Simulation summary

## loss of O⁺ from gas-phase VOBr3⁺ leaving neutral VBr3
ωB97M-V//ωB97X-D3(BJ) results
remark: not checked against measurements; unsure, as CCSD(T) disagrees; the double hybrid and the other functionals disagree
dissociation energy at 0 K: 8.32 eV

## clean (0001) facet of Ru, reaction Hf(NMe2)4 → Hf(NMe2)3* + NMe2* (Hf(NMe2)4 = tetrakis(dimethylamido)hafnium) at a full inhibitor layer of aniline (bound by aniline → C6H6N* + ½ H2; 1.9 per nm²), lateral cell area: 1.57 nm²
rev-vdW-DF2//r2SCAN+rVV10 results
remark: not checked against measurements; from a constrained structure, not a true saddle
transition-state energy (relative to the separated reactants): 0.64 eV
activation barrier (from the adsorbed state): 1.53 eV
shift of the transition-state energy by the inhibitor (inhibited less uninhibited surface, each at its best site): 3.20 eV

## Zr in place of Hf at the 180° domain wall on (010) in polar orthorhombic (Pca21) Hf0.5Zr0.5O2, with the tetragonal pattern reversed and the polar layers in register, which is locally Pbca, cations ordered in planes that alternate along c, charge 0, defect at (0, 0, 0) of the non-polar parent's cell, one defect per 53 Å² of wall, wall moving with oxygen crossing the cation plane
PBEsol on r2SCAN+rVV10 geometries results
remark: not checked against measurements
barrier for the wall to step through the defect (easier direction): 0.727 eV
barrier for the wall to step through the defect (harder direction): 0.733 eV
highest overall climb for the wall to pass the defect (easier direction): 0.735 eV
highest overall climb for the wall to pass the defect (harder direction): 0.736 eV
barrier for the same area of wall without the defect: 0.729 eV

## TiN (100), bare, reaction Ru(chd)(CO)3 → C9H7O3Ru* + H* (by C-H scission, on the surface's metal atoms; Ru(chd)(CO)3 = tricarbonyl(1,3-cyclohexadiene)ruthenium) at a full inhibitor layer of acetylacetone (enol) (bound by Hacac → C5H7O2* + ½ H2; 3.4 per nm²), 1.78 nm² supercell, gas pressure 10 Pa
transition-state theory on r2SCAN+rVV10 results
remark: not checked against measurements; from a constrained structure, not a true saddle; its electronic state is in doubt; the final products' energy is unknown; with estimated vibrations
log10 of the net rate per site in s⁻¹, ignoring competing reactions (150 °C): -54.2
log10 of the net rate per site in s⁻¹, ignoring competing reactions (250 °C): -44.2
log10 of the net rate per site in s⁻¹, ignoring competing reactions (350 °C): -37.4

## near-interface Si dangling bond backed by three C, Al2O3 on 4H-SiC(0001), 0.9 Å into the 4H-SiC from interface 1, the Si face, (0001), of 4H-SiC against Al2O3, total charge +1, reaction: among the atoms of Si-H + H in a bond of the channel, a step that breaks C-H, Si-H and Al-O and forms O-H
HSE06 + transition-state theory with a kT/h prefactor results
remark: one path at one site in one model; a more direct path may be much lower; an end point may not be fully relaxed; more than one step, with one saddle converged; the path dips below its end; not checked against measurements
log10 of the zero-point-corrected reverse rate per second (at 125 °C): -6.7
log10 of the zero-point-corrected reverse rate per second (at 400 °C): 1.6

## Ar + Os system (two neutral atoms in free space), lowest-lying state found, measured from the free-atom dissociation limit
scalar-relativistic LDA results
remark: not checked against measurements; lacks spin-orbit coupling, which matters here
interaction energy (1 Å apart): 136.3 eV
interaction energy (1.1 Å apart): 85.59 eV
interaction energy (1.2 Å apart): 54.51 eV
interaction energy (1.3 Å apart): 34.93 eV
interaction energy (1.4 Å apart): 22.38 eV
interaction energy (1.5 Å apart): 14.31 eV

## dissociative ionization of gaseous HfOBr into HfBr + O⁺ + 2 e⁻ by electron impact
B2GP-PLYP-D3(BJ)//ωB97X-D3(BJ) results
remark: not checked against measurements; spin-contaminated
thermochemical threshold energy at 0 K: 21.37 eV

## amorphous Al2O3 film surface with an areal OH density of 7.2/nm², reaction SiMe2(nBu)(NMe2) → SiMe2(nBu)* + NMe2* (SiMe2(nBu)(NMe2) = butyl(dimethylamino)dimethylsilane), 2.22 nm² supercell, gas pressure 10 Pa
transition-state theory on optB88-vdW//r2SCAN+rVV10 results
remark: r2SCAN+rVV10 missed its lab check on sticking probabilities; one patch of a glass that a learned potential made; the product can fall back, so it assumes a further step that takes 1 s; the slab has a lower form; with estimated vibrations
log10 of the net rate per site in s⁻¹, ignoring competing reactions (150 °C): -16.9
log10 of the net rate per site in s⁻¹, ignoring competing reactions (250 °C): -16.7
log10 of the net rate per site in s⁻¹, ignoring competing reactions (350 °C): -16.8
log10 of the net rate per site in s⁻¹, ignoring competing reactions (450 °C): -17.0

## aqueous cleavage of the Hf-O bond of Hf(OH)3-OAl(OH)2(H2O) (a cluster model of doped or mixed HfO2) by OH⁻, hydrolytic pathway, 1 M etchant, 3 added explicit waters
ωB97M-V/SMD//B3LYP-D4 results
remark: this method missed its lab check; the metal has fewer neighbors than in many solids, so may react far more easily than its film; the metal may hold too few waters; ωB97M-V's barriers on metals are below measured ones; forms with a further bridge, which can be much lower, were left out
Gibbs energy barrier at 25 °C (largest rise from the reactants or any minimum reached first): 46.6 kJ/mol
log10 of the Eyring rate per bond in s⁻¹ (25 °C, 1 mol/L of etchant): 4.6

## amorphous MoO3 with 4.1 OH per nm² (a model of molybdenum's native oxide), reaction O-H* + RuO4 → O-RuO3(OH)*, 1.46 nm² cell
r2SCAN+rVV10 results
remark: this method missed its lab check on barriers; from a constrained structure, not a true saddle; one patch of a glass that a learned potential made
activation barrier (from the adsorbed state): 0.88 eV
transition-state energy (relative to the separated reactants): 0.30 eV

## gas-phase reaction [LaH3]2 → 2 LaH3
ωB97M(2)//PBE0-D3(BJ) results
remark: not checked against measurements
dissociation enthalpy at 298 K: 305.7 kJ/mol

## gaseous Fe(dmae)3, dmae: 2-dimethylaminoethoxo
PBE0-D3(BJ) results
shortest Fe-O distance (centre to ligand): 1.836 Å
longest Fe-O distance (centre to ligand): 1.879 Å
shortest Fe-N distance (centre to ligand): 2.238 Å
longest Fe-N distance (centre to ligand): 3.837 Å
intrinsic atomic orbital charge on the central Fe: 1.71 e
Bader charge on the central Fe: 1.80 e

## Sn-doped polar orthorhombic HfO2 (Pca2₁) with Sn on 3.12% of cation sites, no applied stress, random alloy modelled by one Hf31SnO64 SQS, single-domain, axis convention: 1 the longest axis, 3 parallel to P on the fluorite-referenced branch
GGA-PBEsol results
remark: not checked against measurements
elastic constant C44: 91 GPa
elastic constant C55: 90 GPa
elastic constant C66: 132 GPa

## wz-AlN with a cation-site Ga concentration of 66.7%, fully relaxed, one Ga32Al16N48 SQS, uniform switching through the layered hexagonal (P6_3/mmc) structure
r2SCAN+rVV10 results
volume per cation site (at the transition state): 21.25 Å³
c/a ratio (at the transition state): 1.370
computed band gap (at the transition state): 2.47 eV

## first transition state in the aqueous cleavage of the Ge-Si bond of Ge(SiH3)(OH)2-SiH3 (a cluster model of SiGe) by water (helped by ethylenediamine), 3 further explicit waters, etchant at 1 mol/L, associative path; at this point: Ge-O forms and H transfer
ωB97M-V/SMD//B3LYP-D4 results
Ge-Si Wiberg bond order (bond to the leaving group): 0.94
intrinsic atomic orbital charge on the central Ge: 0.85 e
intrinsic atomic orbital charge on the leaving Si: 0.40 e
Ge-O Wiberg bond order (forming bond): 0.24

## HfZrO4 [P-1], S on O's site, an ordered alloy, on the 2i site with 1 Hf + 2 Zr + 1 O neighbours at a mean 2.20 Å
r2SCAN with HSE06 band edges results
remark: such peaks were too low in GaN
emission peak if radiative (electron capture at charge +2): 0.97 eV

## Si2Cl6 adsorbed on the clean Ir(111) surface, associative (non-dissociative) adsorption at 0.98 nm⁻²
r2SCAN+rVV10 results
remark: this method missed its lab check; at best metastable, as a reacted form is lower in r2SCAN+rVV10
adsorption energy (negative if bound): -0.80 eV

## lone Ca atom on a substrate-free pristine 1H-MoTe2 single layer
HSE06+rVV10 on r2SCAN+rVV10 geometries results
remark: the same calculation in r2SCAN+rVV10 missed its lab check
binding energy (at its deepest site, against the free atom, positive if bound): 1.39 eV
energy relative to the free atom (at the transition state for passing through): 0.26 eV

## Σ99 (771)[1-10] symmetric tilt grain boundary in diamond-cubic Si
GGA-PBEsol results
remark: not checked against measurements; a lower structure may exist; may depend on the cell's size
work of separation: 2.88 J/m²

## the reaction MoOCl4* → MoOCl3* + Cl* on Mo(321) precovered with 10.8 H per nm², 1.11 nm² cell
rev-vdW-DF2 results
Mo-Cl distance in the transition state (breaking bond): 2.96 Å
magnitude of the transition state's imaginary frequency (rigid slab): 59 cm-1
net Bader charge on the adsorbate in the transition state: -2.04 e
zero-point correction to the forward barrier: -0.01 eV

## dication [Al(C3H7NO2)(OH)(H2O)4]²⁺ in water, octahedral, singlet, ligand bound by 1 carboxyl O, protonated at amine N; ligand, in any protonation state: β-alaninate
ωB97M-V/SMD//B3LYP-D4 with no outer waters results
intrinsic atomic orbital charge on Al: 1.49 e
intrinsic atomic orbital charge on the β-alaninate ligand: 0.29 e
mean intrinsic atomic orbital charge per water ligand: 0.19 e
intrinsic atomic orbital charge on the hydroxide ligand: -0.55 e
intrinsic atomic orbital charge on the most positive H: 0.452 e

## the gas-phase oxidative addition MoCl4 + H2O → MoH(OH)Cl4
CCSD(T)//ωB97X-D3(BJ) results
remark: the same calculation in ωB97M-V missed its lab check on activation energies; its basis overbinds saddles with such heavy atoms, so the barrier is probably too low
activation enthalpy at 298 K (from separated reactants, singlet path): 193.2 kJ/mol

## Ti-doped polar orthorhombic Hf0.5Zr0.5O2 (Pca2₁) with Ti on 18.8% of cation sites, no applied stress, random alloy modelled by one Hf13Zr13Ti6O64 SQS, single-domain, axis convention: 1 the longest axis, 3 parallel to P on the fluorite-referenced branch
GGA-PBEsol results
remark: not checked against measurements
piezoelectric constant e33: -2.25 C/m²
piezoelectric constant e31: -3.90 C/m²
piezoelectric constant e32: -2.68 C/m²
piezoelectric constant e15: -0.86 C/m²
piezoelectric constant e24: 0.75 C/m²

## interstitial H in amorphous Ga-Zn-O with an Ga/Zn atomic ratio of 5/1, number of atoms: 174, sample index: 2, Fermi level: CBM, reference: ½H2
HSE06 (relaxed in HSE06) results
remark: a learned potential made the glass; not checked against measurements
formation energy at the most stable site (charge +1): 0.02 eV
formation energy at the most stable site (charge -1, counting only the hydride at -1): 0.20 eV